First-principles data

* bare Ge(100), with buckled dimers (p(2×2)), band of the antisymmetric C-H stretch of CH3 bonded to N (the lower in wavenumber of 2 such; 2 modes per cell) at the reacting site after the step Hf(NMe2)4 → Hf(NMe2)3* + NMe2*, 1.3 nm² cell: r2SCAN+rVV10 (remark: the product may have lower forms) harmonic freq. (intensity-weighted avg.) 3002 cm⁻¹, ν_anh (Morse estimate) 2872 cm⁻¹, harmonic frequency with H replaced by D 2224 cm⁻¹
* beta-Ga2O3 (space group C2/m), Be on Ga's site next to Mg on Ga's site, charge -1, spin 1/2, on the Ga site with 4 O at a mean 1.84 Å and the Ga site with 6 O at a mean 2.00 Å, about C1 symmetry, nucleus: O with 1 Be at 1.66 Å and 2 Ga at 1.93 Å, 2.63 Å from the atom with the most spin: PBEsol on HSE06 geometries ¹⁷O isotropic hyperfine coupling constant -4.31 MHz, ¹⁷O anisotropic HFCC A_aniso (A∥ = A_iso + 2A_aniso) -14.3 MHz, nuclear quadrupole coupling constant of ¹⁷O 3.86 MHz, site spin magnetisation (Voronoi-cell integration) 0.093 electrons